DFT results

Q: What does r2SCAN molecular dynamics give for one impact of a neutral 15 eV Ar atom on chlorinated monoclinic HfO2(-111), with 2.3 terminal Cl and 6.9 bridging Cl per nm² (incident along the normal, aimed at a point 0.1 Å from the highest atom, which is Cl, on a line that passes 0.07 Å from Cl 2.1 Å above the top and 0.70 Å from Hf 0.2 Å below the top, slab at 0 K, depths below the host's highest atom, negative above it) (remark: one trajectory, not a mean)?
A: The depth of the projectile at t = 98.8 fs is -4.21 Å, the depth of the projectile at t = 133.9 fs is -4.73 Å and the depth of the projectile at t = 166.9 fs is -5.22 Å.

Q: What does r2SCAN molecular dynamics give for one impact of a neutral 50 eV Ar atom on Si(111) fully capped with H on top Si sites, 7.8 nm⁻² of which have been exchanged for F (incidence normal to the surface, impact site 0.1 Å from the uppermost Si atom, passing 0.10 Å from F sitting 1.6 Å above the top and 0.10 Å from Si sitting at the top, target at 0 K, depths relative to the host's topmost atom, positive down) (remark: the slab is thin for this impact; one trajectory, not a mean)?
A: The depth of the projectile at t = 44.5 fs is -2.12 Å, the depth of the projectile at t = 69.6 fs is -2.15 Å, the depth of the projectile at t = 99.3 fs is -2.30 Å, the depth of the projectile at t = 136.9 fs is -2.71 Å, the depth of the projectile at t = 206.4 fs is -3.74 Å and the depth of the projectile at t = 241 fs is -4.31 Å.

Q: What does r2SCAN molecular dynamics give for one impact of a neutral 50 eV Ar atom on reconstructed β-Si₃N₄(0001) surface, free of adsorbates (polar angle 55° from the surface normal, flight line 0.82 Å from N 0.5 Å down from the top and 1.53 Å from Si 1.9 Å down from the top, slab temperature 0 K, depth = distance below the highest host atom, negative if above) (remark: one trajectory, not a mean)?
A: The depth of the projectile at t = 115.5 fs is -2.25 Å.

Q: What does r2SCAN molecular dynamics give for one impact of a neutral 35 eV Ar atom on Mo(110) surface with θ_O = 0.5 ML in threefold hollow sites and (2×1) order (incident along the normal, on a line that passes 0.97 Å from Mo 0.1 Å below the top and 1.70 Å from Mo at the top, slab at 0 K, depths below the host's highest atom, negative above it) (remark: one trajectory, not a mean)?
A: The depth of the projectile at t = 1 fs is -3.99 Å, the depth of the projectile at t = 6 fs is -3.34 Å, the depth of the projectile at t = 11 fs is -2.69 Å, the depth of the projectile at t = 16 fs is -2.04 Å, the depth of the projectile at t = 21.1 fs is -1.42 Å and the depth of the projectile at t = 25.4 fs is -1.00 Å.